compound & symmetry & functional & result \\
\hline
LiAc$_2$WO$_6$ & P2$_1$/c & HSE06 & theoretical band gap 1.60 eV \\
MnCrO$_4$ & P2/c & r²SCAN+U & mean Bader basin volume (Mn) 6.7 Å³; mean Bader basin volume (Cr) 6.7 Å³; mean Bader basin volume (O) 10.6 Å³ \\